First-principles data

DFT-HSE06 predicts that CaFeNiSi2 [I-4m2] ((001) biaxial strain, ε = -3%) has a volume of 14.3 A^3/atom.

DFT (LDA) predicts that MnCu2Ga [Fm-3m] (relaxed from I4/mmm) has a volume of 12.1 A^3/atom.